chalcopyrite cadmium silicon arsenide, Rh at the Cd position, 1 in every 8 substituted / DFT (r2SCAN) / lattice constant a: 5.899 Å / lattice constant c: 10.82 Å / mean distance from the doped site to its 4 nearest neighbours: 2.418 Å / change in volume per atom: -1.760 %
tetragonal intermetallic HfTiMoPd (P4mm) / hybrid DFT (HSE06) (remark: doubtful: it includes the strain energy of another functional's geometry) / formation energy: -0.48 eV/atom
intermetallic LaBi₃, (100) film, ~9 Å thick ({110} of the parent tetragonal lattice) / v2-sregTM / density of states within about 0.2 eV of the Fermi level: 0.623 states/eV per atom
YRh2GaSi (P4/nmm), (100) surface, 6.1 Å film / HISS / calculated band gap: 0.00 eV
orthorhombic intermetallic AgCu₇ (Cmmm), neutral Ag-on-Cu antisite defect (site 3 of 3), in the copper-rich limit, using a cell of 32 atoms / AM05 (remark: doubtful: it includes the strain energy of another functional's geometry) / formation energy: -0.10 eV
Ni3Cu (P4/mmm), (110) surface, 3.5 Å film / mBEEF / work function: 4.83 eV
trigonal intermetallic LaPdHg (P31m), Zn at the Pd position (next to 6 Hg and 3 La), 1 in every 9 substituted / PET-OMat-S (machine-learned potential) / substitution energy: 0.86 eV
rhombohedral Al₄InP₃Sb₂ (112̄0) surface (R3m), 4.1 Å thick layer / hybrid DFT (HSE06) / mean distance to the nearest neighbour: 2.382 Å / distance between the film's outermost nuclei: 3.017 Å / shortest distance between two atoms: 2.286 Å